With r²SCAN+U shifted to the HSE06 gap, we obtain for monoclinic CCrNa2O7Si (P21/m, monoclinic) a computed onset above band gap of 0.12 eV, an onset of direct absorption at 10 per μm of 2.56 eV, a direct absorption at 589 nm of 0.00 per μm and an efficiency of an ideal solar cell 0.5 μm thick by direct absorption of 11.5 %.

With r²SCAN+rVV10 shifted to the HSE06 gap, we obtain for monoclinic GeIn2Se4 (C2/m, monoclinic) a computed onset above band gap of 0.69 eV, an onset of direct absorption at 10 per μm of 1.36 eV, a direct absorption at 589 nm of 19 per μm and an efficiency of an ideal solar cell 0.5 μm thick by direct absorption of 11.1 %.

With r²SCAN+U shifted to the HSE06 gap, we obtain for monoclinic SmMoO4 (samarium molybdenum oxide) (C2/c, monoclinic) (remark: 4f levels left out) a computed onset above band gap of 0.88 eV, an onset of direct absorption at 10 per μm of 4.08 eV, a direct absorption at 589 nm of 0.27 per μm and an efficiency of an ideal solar cell 0.5 μm thick by direct absorption of 9.3 %.

Calculations on HoHSe (P-6m2) with r²SCAN shifted to the HSE06 gap (remark: 4f levels left out) yield a computed onset above band gap of 0.50 eV, an onset of direct absorption at 10 per μm of 3.77 eV, a direct absorption at 589 nm of 0.00 per μm and an efficiency of an ideal solar cell 0.5 μm thick by direct absorption of 6.2 %.

With r²SCAN shifted to the HSE06 gap, we obtain for monoclinic Li2Cu2ZrS4 (lithium copper zirconium sulfide) (C2/m, monoclinic) a computed onset above band gap of 0.50 eV, an onset of direct absorption at 10 per μm of 2.51 eV, a direct absorption at 589 nm of 4.5 per μm and an efficiency of an ideal solar cell 0.5 μm thick by direct absorption of 20.4 %.

With r²SCAN+rVV10 shifted to the HSE06 gap, we obtain for CsCdPuTe3 (Cmcm) a computed onset above band gap of 0.54 eV, an onset of direct absorption at 10 per μm of 2.46 eV, a direct absorption at 589 nm of 0.15 per μm and an efficiency of an ideal solar cell 0.5 μm thick by direct absorption of 13.1 %.

Calculations on monoclinic AsHf2Rh2Sb (Pm, monoclinic) with r²SCAN shifted to the HSE06 gap yield a computed onset above band gap of 0.04 eV, an onset of direct absorption at 10 per μm of 2.25 eV, a direct absorption at 589 nm of 8.4 per μm and an efficiency of an ideal solar cell 0.5 μm thick by direct absorption of 31.9 %.

Calculations on PuP2S6 (P42/m) with r²SCAN+rVV10 shifted to the HSE06 gap yield a computed onset above band gap of 0.09 eV, an onset of direct absorption at 10 per μm of 1.74 eV, a direct absorption at 589 nm of 16 per μm and an efficiency of an ideal solar cell 0.5 μm thick by direct absorption of 30.6 %.

With r²SCAN+rVV10 shifted to the HSE06 gap, we obtain for monoclinic CaNd2Po4 (P2/m, monoclinic) (remark: 4f levels left out) a computed onset above band gap of 1.13 eV, an onset of direct absorption at 10 per μm of 2.12 eV, a direct absorption at 589 nm of 8.8 per μm and an efficiency of an ideal solar cell 0.5 μm thick by direct absorption of 8.7 %.

Calculations on Co4InO8 (C2/m) with r²SCAN+U shifted to the HSE06 gap yield a computed onset above band gap of 0.10 eV, an onset of direct absorption at 10 per μm of 2.43 eV, a direct absorption at 589 nm of 0.00 per μm and an efficiency of an ideal solar cell 0.5 μm thick by direct absorption of 16.3 %.

With r²SCAN shifted to the HSE06 gap, we obtain for Pb2CuNpS5 (Cmc21) a computed onset above band gap of 0.38 eV, an onset of direct absorption at 10 per μm of 1.28 eV, a direct absorption at 589 nm of 17 per μm and an efficiency of an ideal solar cell 0.5 μm thick by direct absorption of 10.2 %.

Calculations on tetragonal Mg2AuAlSe4 (magnesium gold aluminum selenide) (I-42m, tetragonal) with r²SCAN+rVV10 shifted to the HSE06 gap yield a computed onset above band gap of 0.19 eV, an onset of direct absorption at 10 per μm of 3.41 eV, a direct absorption at 589 nm of 0.00 per μm and an efficiency of an ideal solar cell 0.5 μm thick by direct absorption of 13.4 %.